First-principles data

* α-silicon nitride, temperature: 300, bands: hse06, carriers: electrons, doping: 19: strained cells' levels (r2SCAN, without spin-orbit coupling) electrons' deformation potential 3.1 eV